DFT results

- C₁₂H₁₂BrIO₂ in P1̄, #2: r2SCAN+rVV10 me* 10.00 m0